Simulation summary

With ωB97M-V/SMD//B3LYP-D4, we obtain for the reaction of HF with In(NH2)2(NH3)–NHIn(NH2)2(NH3) (model compound for InN) that cleaves the In–N linkage in aqueous solution (1 M etchant, 3 more waters treated explicitly, bond from the metal to the incoming group forms first) (remark: this method missed its lab check; includes the metal's uptake of water; the metal may hold too few waters; forms with a further bridge, which can be much lower, were left out) a relative Gibbs energy of the pre-reactive complex (25 °C, separated reactants as zero) of -236.2 kJ mol⁻¹, a first transition-state free energy referenced to the reactants at infinite separation (indium–fluorine bond formation, 25 °C) of -221.4 kJ mol⁻¹, a ΔG of the intermediate vs. separated reactants (bond intact, new ligand other than H2O on the metal, 25 °C) of -242.7 kJ mol⁻¹, a G(TS2) − G(separated reactants) for the In–N bond-breaking step at 25 °C of -189.7 kJ mol⁻¹ and a Gibbs energy ΔG of the post-reactive complex relative to the reactants at infinite separation (25 °C) of -214.6 kJ mol⁻¹.

With DLPNO-CCSD(T)/CBS//B3LYP-D4 plus ωB97M-V/SMD solvation, we obtain for the aqueous cleavage of the Si-N bond of Si(NH2)2(OH)-NH2 (a cluster model of silicon nitride) by HF with HCl (3 further explicit waters, etchant at 1 mol/L, its parts already together, associative path) (remark: this method missed its lab check) a free energy of adduct intermediate IM3 with respect to the isolated reactants at 25 °C of -99.8 kJ mol⁻¹, a Gibbs free energy of TS4 (Si–F bond formation) relative to the separated reactants at 25 °C of -77.7 kJ mol⁻¹, a ΔG(INT4) vs. separated reactants (adduct, 25 °C) of -178.5 kJ mol⁻¹, a relative free energy ΔG of the Si–N bond-breaking transition state TS5 at 25 °C (separated reactants taken as zero) of -139.5 kJ mol⁻¹ and a Gibbs energy ΔG of the post-reactive complex relative to the reactants at infinite separation (25 °C) of -181.6 kJ mol⁻¹.

With r²SCAN+rVV10, we obtain for the ligand transfer F* + SiHCl(CH3)2 → Cl* + SiHF(CH3)2, which hands Cl to a top Sc atom (originally bonded to 5 F) on 5-fold site on the ScF3(100) surface (1.62 nm² supercell) a Cl-Sc distance of the newly formed bond in the product of 2.66 Å.

With optB88-vdW//rev-vdW-DF2, we obtain for CH3NC(CH3)NCH2(ads) on O-precovered Ru(10-15) with an O areal density of 3.0 × 10^14 cm⁻² (supercell area of 1.35 nm²) (remark: the same calculation in rev-vdW-DF2 missed its lab check on clean surfaces) an adsorption energy E_ads (negative = bound) of -3.26 eV and an adsorption energy relative to that on the clean surface (positive = destabilized) of 0.45 eV.

Calculations on an ordered monolayer of the thiol C6H5F9S (R-SH → RS* + ½ H2, R = 1H,1H,2H,2H-perfluorohexyl) on clean (110) facet of NiAl (coverage 3.46 molecules nm⁻², 2 per surface cell) with rev-vdW-DF2 (remark: not checked against measurements) yield a SAM formation energy per molecule vs the unfunctionalized surface and gas-phase precursor (negative if exothermic) of -1.58 eV, a grafting energy per unit area from the vapour onto the ungrafted surface (negative = favourable) of -5.5 eV/nm² and a work function of the unfunctionalized surface of 4.91 eV.

With r²SCAN with HSE06 band edges, we obtain for Ni on Y's site in rhombohedral YOF in R-3m (remark: such peaks were too low in GaN; this method missed its lab check on levels) a peak emission energy Eem for electron capture at charge 0 (if radiative) of 2.99 eV.

With HSE06 on r²SCAN geometries, we obtain for an O atom (bonded to 1 In and 2 Ga at 1.82 to 2.17 Å) in amorphous indium gallium oxide with an atomic In:Ga ratio of 1:2 (defect-free quenched configuration #8) (remark: such values missed their lab check; a learned potential made the glass) a ¹⁷O C_Q of 6.35 MHz.

With PW6B95-D3(BJ)//ωB97X-D3(BJ), we obtain for the reactant complex of the gas-phase oxidative addition Rh(EtCp)(CO) + CH3OH → RhH(CH3O)(EtCp)(CO) (singlet) (remark: not checked against measurements) a 298 K enthalpy referenced to the isolated reactants of -73.6 kJ mol⁻¹.